At the G₀W₀@r²SCAN level, thortveitite-type scandium pyrogermanate shows a computed G₀W₀ quasiparticle band gap of 7.19 eV.
At the G₀W₀@r²SCAN level, Zn3Sr2As2O2 (space group I4/mmm) shows a computed G₀W₀ quasiparticle band gap of 1.71 eV.